[r2SCAN] non-crystalline In–Ga–Zn oxide with [In]:[Ga]:[Zn] = 5:1:3, O atom (bonded to 3 In and 1 Zn at 1.94 to 2.29 Å), sample 6, generated by quenching, no defect introduced (remark: such values missed their lab check; a learned potential made the glass): quadrupole coupling C_Q of ¹⁷O = 2.55 MHz, field-gradient asymmetry η = 0.56
[optB88-vdW on rev-vdW-DF2 geometries] clean Rh(111) single-crystal surface, ordered monolayer of the carboxylic acid C12H22O2 (R-COOH → RCOO* + ½ H2, R = undec-10-enyl) (remark: not checked against measurements; a small difference, which magnifies errors): reaction energy per added molecule (on going from 4.02 to 4.60 per nm², negative if favourable) = -2.5 eV, reaction energy per added molecule (on going from 4.60 to 5.36 per nm², negative if favourable) = -1.7 eV
[harmonic transition-state theory on rev-vdW-DF2] the reaction OH* → H* + O* on Si/Ti-terminated Ti5Si3(0001) (remark: this method missed its lab check on barriers; the program warned about an electronic state): log10 of the forward rate constant in s⁻¹ (200 °C) = 9.0, log10 of the forward rate constant in s⁻¹ (300 °C) = 9.7, log10 of the forward rate constant in s⁻¹ (400 °C) = 10.2
[r2SCAN] MoN (Pnma, #62), interstitial B atom (B_i), another low-lying site, B displaces N and occupies its site, adjacent to 6 Mo (host N off the lattice sites), 0.07 Å from the nearest ideal N site: vibrational energy ħω of B in the fixed host (lowest of three modes) = 72 meV, vibrational energy ħω of B in the fixed host (middle of three modes) = 81 meV, vibrational energy ħω of B in the fixed host (highest of three modes) = 92 meV